With HSE06@PBE, we obtain for the (100) surface plane of theta-aluminium oxide (space group C2/m) (11.4 Å thin film) an electron affinity of 1.88 eV. Experiment gives Al2O3 (phase not stated) an electron affinity of 1 eV.
With MACE-MPA-0 (machine-learned potential), we obtain for a neutral oxygen monovacancy (next to 2 Hf and 1 Zr) in ordered Hf0.5Zr0.5O2 (space group P2_1/c) (36-atom supercell, referenced to the pure elements) a defect formation energy of 5.59 eV.
With r²SCAN, we obtain for Cs2TlGaCl3F3 (space group R3m) (remark: doubtful: it includes the strain energy of another functional's geometry) an energy of mixing from Cs2Tl2Cl3F3 and Cs2Ga2Cl3F3 in the R3m structure of 168.4 meV/atom.
With PBE, we obtain for Pb substituting for Cu in chalcopyrite CuInSe2 (space group I-42d) (25% Pb) a lattice constant a of 6.063 Å, a lattice constant c of 12.24 Å, a mean distance from the doped site to its 4 nearest neighbours of 2.944 Å and a change in volume per atom of 10.39 %.
With PBE, we obtain for CuPt-ordered InGaSb2 (space group R3m) a lattice constant a of 4.546 Å, a lattice constant c of 22.31 Å, a density of 5.341 g/cm³, a mean distance to the nearest neighbour of 2.741 Å and a shortest distance between two atoms of 2.692 Å.
With PBE+D3(BJ), we obtain for MoNbS4 (space group P-6m2) (under -1.2% of biaxial strain in the (0001) plane) a density of states within about 0.4 eV of the Fermi level of 0.363 states/eV per atom.
With r²SCAN, we obtain for the gallium aluminum arsenide Ga2AlAs3 (space group Cmc2_1) a calculated band gap of 1.36 eV.
With PBE, we obtain for the (11-20) surface of MgZn3S3Se (space group R3m) (7.9 Å film) a calculated smallest direct gap of 2.463 eV.
With MS2, we obtain for scandium substituting for hafnium (site 3 of 3) in Hf-Co-Ni compound Hf5Co4Ni (space group P4/mmm) (20% Sc doping) (remark: doubtful) a density of states within about 0.4 eV of the Fermi level of 0.592 states/eV per atom, a net spin moment of the cell of 4.165 μB and a largest spin moment on one atom of 1.342 μB.
Calculations on PdNiSi2 (space group Pmc21) with PBEsol yield a density of states within about 0.4 eV of the Fermi level of 0.271 states/eV per atom.
With SevenNet-l3i5 (machine-learned potential), we obtain for ScInO3 (space group R32) a volume of 12.6 Å³ per atom.
With PET-OMat-S (machine-learned potential), we obtain for the (110) surface plane of Ru-Co-Pt-Al compound Ru2CoPtAl4 (space group P4/mmm) (4.2 Å thin film) a surface energy of 1.94 J/m².
Calculations on the (010) surface plane of PdSeS (space group P2_1/c) (5.7 Å thin film) with HSE06 yield an ionization potential of 5.83 eV.
With LDA, we obtain for the (11-20) surface plane of ordered InP0.5As0.5 (space group R-3m) (7.8 Å thin film) (remark: doubtful: the k-mesh, or the interpolation on it, may be too coarse) a density of states within about 0.2 eV of the Fermi level of 0.459 states/eV per atom.
With PBEsol, we obtain for the zirconium vanadium nitride Zr2VN3 (space group P-3m1) (remark: doubtful) an energy of formation of -1.65 eV per atom.
Calculations on a neutral Ge vacancy (5-fold site) in LaTiGe2 (space group Cmcm) (32-atom cell) with PBEsol yield a density of states within about 0.4 eV of the Fermi level of 0.771 states/eV per atom.